Formula & Case & Functional & Remark & PE gain (t = 1.2 fs) [eV] & PE gain (t = 7.1 fs) [eV] & PE gain (t = 13.1 fs) [eV] & PE gain (t = 19.7 fs) [eV] & PE gain (t = 21.3 fs) [eV] & PE gain (t = 30.3 fs) [eV] \\
\hline
(100)-oriented Si slab with a 2×1 reconstruction and every dimer atom singly terminated by F & one impact of a neutral 25 eV Ar atom, incident along the normal, aimed at a point 0.1 Å from the highest Si atom, on a line that passes 0.59 Å from F 1.5 Å above the top and 0.10 Å from Si at the top, slab at 0 K, depths below the host's highest atom, negative above it & r2SCAN molecular dynamics & one trajectory, not a mean & -0.01 & 0.13 & 1.79 & 8.15 & 8.54 & 2.40 \\